Calculated properties

1. BaMg$_6$Ga$_2$ [P4/mmm, tetragonal]: RPBE RPBE-calculated hydrogen adsorption energy ΔE_H* -0.09 eV
2. Pd$_4$AuB [C2/c, monoclinic], (20$\bar{1}$)-oriented surface: RPBE RPBE-calculated hydrogen adsorption energy ΔE_H* -0.30 eV
3. Sc$_2$ZnGe$_2$ [P4/mbm, tetragonal]: RPBE RPBE-calculated hydrogen adsorption energy ΔE_H* -0.546 eV, RPBE adsorption energy of CO -0.91 eV, E$_{ads}$(H) − E$_{ads}$(CO) (RPBE) 0.37 eV
4. VRuP2 [Pmc21], (110) surface: RPBE RPBE-calculated hydrogen adsorption energy ΔE_H* -0.342 eV
5. Ce$_4$Si$_3$S$_{12}$ [R3c, rhombohedral], (11$\bar{2}$0)-oriented surface: RPBE RPBE-calculated hydrogen adsorption energy ΔE_H* 0.35 eV
6. Tb$_2$Mg [I4/mmm, tetragonal], (001)-oriented surface: RPBE RPBE-calculated hydrogen adsorption energy ΔE_H* -0.63 eV, RPBE-calculated sulfur adsorption energy ΔE_S* -3.72 eV, RPBE adsorption energy of H relative to that of S 3.08 eV
7. CdI2-type germanium ditelluride, (11$\bar{2}$1)-oriented surface: RPBE RPBE-calculated hydrogen adsorption energy ΔE_H* 0.20 eV
8. Zr$_3$Sb [I$\bar{4}$, tetragonal], (110)-oriented surface: RPBE RPBE-calculated hydrogen adsorption energy ΔE_H* -0.98 eV, RPBE adsorption energy of OH -2.00 eV, E$_{ads}$(H) − E$_{ads}$(OH) (RPBE) 1.02 eV
9. TiTa$_3$ [Fm$\bar{3}$m, cubic], (110)-oriented surface: RPBE RPBE-calculated hydrogen adsorption energy ΔE_H* -0.90 eV, RPBE-calculated nitrogen adsorption energy ΔE_N* -2.76 eV, RPBE adsorption energy of H relative to that of N 1.86 eV
10. GdMn$_2$Ge$_2$ [I4/mmm, tetragonal], (001)-oriented surface: RPBE RPBE-calculated hydrogen adsorption energy ΔE_H* -0.32 eV, RPBE-calculated nitrogen adsorption energy ΔE_N* -0.55 eV, RPBE adsorption energy of H relative to that of N 0.23 eV
11. Ta$_5$Ge$_3$ [I4/mcm, tetragonal]: RPBE RPBE-calculated hydrogen adsorption energy ΔE_H* -0.97 eV
12. YCu$_2$P$_2$ [P$\bar{3}$m1, trigonal], (0001)-oriented surface, slab: large: RPBE RPBE-calculated hydrogen adsorption energy ΔE_H* -0.018 eV
13. rhombohedral antimony(III) selenide [R$\bar{3}$m, rhombohedral], (0001)-oriented surface: RPBE RPBE-calculated hydrogen adsorption energy ΔE_H* 1.19 eV
14. La2SnAs [R-3m], (10-14) surface: RPBE RPBE-calculated hydrogen adsorption energy ΔE_H* -0.23 eV
15. GdCd2Sn [P4/mmm], (001) surface: RPBE RPBE-calculated hydrogen adsorption energy ΔE_H* 0.11 eV, RPBE-calculated chlorine adsorption energy ΔE_Cl* -1.92 eV, RPBE adsorption energy of H relative to that of Cl 2.03 eV
16. LaMg$_3$ [Fm$\bar{3}$m, cubic], (110)-oriented surface, slab: large: RPBE RPBE-calculated hydrogen adsorption energy ΔE_H* -0.57 eV
17. NbNi$_{12}$Sn$_3$ [P4/mmm, tetragonal], (114)-oriented surface: RPBE RPBE-calculated hydrogen adsorption energy ΔE_H* -0.747 eV, RPBE adsorption energy of CO -1.71 eV, E$_{ads}$(H) − E$_{ads}$(CO) (RPBE) 0.97 eV
18. Pd3PrS4(211) surface [Pm-3n]: RPBE RPBE-calculated hydrogen adsorption energy ΔE_H* 0.13 eV
19. Hf2ZnN [P63/mmc], slab: large: RPBE (remark: −1.26 eV on another face) RPBE-calculated hydrogen adsorption energy ΔE_H* -0.99 eV
20. CaZnBi2 [I4/mmm], (105) surface: RPBE RPBE-calculated hydrogen adsorption energy ΔE_H* 0.10 eV
21. HfTi$_5$N$_5$ [Cm, monoclinic], (131)-oriented surface, slab: large: RPBE RPBE-calculated hydrogen adsorption energy ΔE_H* -0.43 eV
22. Mn$_5$B$_6$ [Cmmm, orthorhombic], (131)-oriented surface: RPBE RPBE-calculated hydrogen adsorption energy ΔE_H* -0.37 eV, RPBE-calculated chlorine adsorption energy ΔE_Cl* -0.45 eV, RPBE adsorption energy of H relative to that of Cl 0.08 eV
23. Mn2Co3Al [Cmmm], (010) surface: RPBE RPBE-calculated hydrogen adsorption energy ΔE_H* -0.68 eV
24. BaPdSi [P2$_1$3, cubic]: RPBE RPBE-calculated hydrogen adsorption energy ΔE_H* -0.38 eV
25. Pd13B2 [P-1]: RPBE RPBE-calculated hydrogen adsorption energy ΔE_H* -0.36 eV
26. LiMg$_6$Cu [I4/mmm, tetragonal], (114)-oriented surface: RPBE RPBE-calculated hydrogen adsorption energy ΔE_H* -0.334 eV, RPBE adsorption energy of CO -0.63 eV, E$_{ads}$(H) − E$_{ads}$(CO) (RPBE) 0.30 eV
27. Co$_2$FeGe [P4/mmm, tetragonal], (111)-oriented surface, slab: large: RPBE RPBE-calculated hydrogen adsorption energy ΔE_H* -0.474 eV
28. Zr$_4$Ir$_2$N [Fd$\bar{3}$m, cubic], (111)-oriented surface: RPBE RPBE-calculated hydrogen adsorption energy ΔE_H* -0.994 eV
29. LaPd$_2$Ga [Pnma, orthorhombic], (101)-oriented surface: RPBE RPBE-calculated hydrogen adsorption energy ΔE_H* -0.35 eV
30. Pd5Se4 [P21/c], (10-2) surface: RPBE RPBE-calculated hydrogen adsorption energy ΔE_H* 0.10 eV, RPBE adsorption energy of OH 1.04 eV, E$_{ads}$(H) − E$_{ads}$(OH) (RPBE) -0.94 eV
31. La$_2$Pd$_{15}$Ag$_2$ [R$\bar{3}$m, rhombohedral], (11$\bar{2}$0)-oriented surface: RPBE RPBE-calculated hydrogen adsorption energy ΔE_H* -0.35 eV, RPBE-calculated sulfur adsorption energy ΔE_S* -1.74 eV, RPBE adsorption energy of H relative to that of S 1.39 eV
32. As$_2$P$_2$S$_7$ [P2$_1$/c, monoclinic], (100)-oriented surface: RPBE RPBE-calculated hydrogen adsorption energy ΔE_H* 0.98 eV